tetragonal SrC2 [I4/mmm]
functional: r²SCAN
electronic part of the relative permittivity (ε$_{el}$): 3.36
ionic permittivity: 5.63
index of refraction: 1.83
birefringence: 0.182
electronic zero-frequency reflectivity R(0): 0.087
electronic part of the polarisability (α$_{el}$): 6.02 Å³ per formula unit

Ca6NbO8 [Fm-3m]
functional: HSE
electronic part of the relative permittivity (ε$_{el}$): 3.41
index of refraction: 1.85
birefringence: 0.000
electronic zero-frequency reflectivity R(0): 0.088
electronic part of the polarisability (α$_{el}$): 22.7 Å³ per formula unit